Simulation summary

MFM capacitor at V = 0 (film: Pca21 HfO2 (001), both electrodes: Ta (110)), 8 cation planes thick, bcc Ta strained to fit the film, abrupt single-domain model, polarization counted from cubic fluorite by PBEsol with a finer k-mesh on r²SCAN+rVV10 geometries (remark: the same calculation in r2SCAN+rVV10 missed its lab check; includes any change in the interface's bonding) => Φn(P away from electrode) − Φn(P toward electrode) -0.63 eV